formula; space group; case; method; remark; surface energy [J/m^2]; expt.
RuIn3; No. 136; (001) slab, film thickness 10.8 Å; DFT (PBEsol); -; 1.49; -
KSbO2; C2/c; (001) surface, 11.5 Å film; DFT (PBEsol); -; 0.34; -
TiSi3C4; No. 156; (11-20) slab, film thickness 7.8 Å; TPSS; doubtful: it includes the strain energy of another functional's geometry; 2.20; -
anatase-type zirconia; -; (110) slab, film thickness 5.6 Å; MACE-MPA-0 (machine-learned potential); -; 1.21; ZrO2 (monoclinic, P21/c): mean surface energy 2.9 J/m² (surface enthalpy, hydrated surface, averaged over facets, calorimetry on nanoparticles)
BaCO3; Pnma; (001) surface, 17.7 Å film; DFT (LDA); -; 0.65; -
bcc chromium; -; (110) slab, film thickness 10.1 Å; DFT (PBE); doubtful; 3.24; Cr (bcc, Im-3m): mean surface energy 2.2 J/m²
FeCoAs2; No. 31; (100) slab, film thickness 6.8 Å; MACE-MPA-0 (machine-learned potential); -; 1.41; -
ScGaN2; No. 156; (11-20) slab, film thickness 6.8 Å; PET-OMat-S (machine-learned potential); -; 1.31; -
NiCuAl; No. 156; (11-20) slab, film thickness 5.3 Å; DFT (PBE); doubtful: it includes the strain energy of another functional's geometry; 1.44; -
InAlSbBi; No. 160; (11-20) slab, film thickness 6.9 Å; DFT (PBE); -; 0.39; -
AgCuAl2; No. 99; (110) slab, film thickness 5.9 Å; DFT (PBEsol); -; 1.21; -
TaNb3O8; No. 65; (010) slab, film thickness 10.4 Å; DFT (r2SCAN); -; 1.10; -
wurtzite boron phosphide; -; (10-10) slab, film thickness 11.0 Å; PBE+D4; doubtful: it includes the strain energy of another functional's geometry; 1.93; -
B3 aluminum phosphide; -; (110) slab, film thickness 15.5 Å; MACE-MPA-0 (machine-learned potential); -; 0.85; -
Mg2ZnSTe2; No. 156; (11-20) slab, film thickness 6.5 Å; DFT (PBE); -; 0.21; -
α-Ti; P63/mmc; (10-10) surface, 10.1 Å film; CHGNet 0.3.0 (machine-learned potential); -; 0.63; Ti (P63/mmc): mean surface energy 1.7 J/m²
InAlO3; No. 160; (11-20) slab, film thickness 9.7 Å; DFT (PBEsol); -; 1.39; -
PdNiSi2; No. 11; (010) slab, film thickness 6.8 Å; DFT (PBEsol); -; 1.83; -
Ga2PAs; No. 156; (11-20) slab, film thickness 5.9 Å; revPBE; doubtful: it includes the strain energy of another functional's geometry; 0.50; -
TiTaRu2; P4/mmm; (110) surface, 4.3 Å film; DFT (PBE); doubtful: it includes the strain energy of another functional's geometry; 2.17; -
Ni (nickel); No. 225; (110) slab, film thickness 3.7 Å; DFT (PBEsol); doubtful: it includes the strain energy of another functional's geometry; 3.13; Ni (Fm-3m): mean surface energy 2.28 J/m² (crystal-vapor)
GeSc2SeTe3; No. 44; (010) slab, film thickness 8.8 Å; DFT (PBE); -; 0.30; -
WGeSi; No. 63; (001) slab, film thickness 11.6 Å; PET-OMat-S (machine-learned potential); -; 1.65; -
Ga2CO; No. 160; (11-20) slab, film thickness 4.9 Å; DFT (PBE); doubtful: it includes the strain energy of another functional's geometry; 1.25; -
Al2PAs; No. 160; (11-20) slab, film thickness 11.9 Å; DFT (PBE); -; 0.78; -
AuCu4; No. 166; (10-11) slab, film thickness 9.2 Å; EAM (force field); -; 1.42; Cu0.8Au0.2 (alloy): mean surface energy 1.16 J/m² (1123 K)
LiMgPdHg; No. 216; (110) slab, film thickness 4.6 Å; DFT (PBEsol); doubtful: it includes the strain energy of another functional's geometry; 0.90; -
ZrRuN2; No. 166; (11-20) slab, film thickness 4.9 Å; MACE-MPA-0 (machine-learned potential); -; 1.61; -
wurtzite aluminum nitride; No. 186; (10-10) slab, film thickness 5.4 Å; RPBE; doubtful: it includes the strain energy of another functional's geometry; 1.89; -
AuTeI; P21/c; (001) surface, 7.1 Å film; DFT (PBE); doubtful: it includes the strain energy of another functional's geometry; 0.12; -
MgV2O6 (magnesium metavanadate); No. 12; (010) slab, film thickness 5.2 Å; DFT (PBEsol); doubtful: it includes the strain energy of another functional's geometry; 0.41; -
D022 TiAl3; I4/mmm; (100) surface, 7.6 Å film; DFT (LDA); doubtful: it includes the strain energy of another functional's geometry; 2.15; -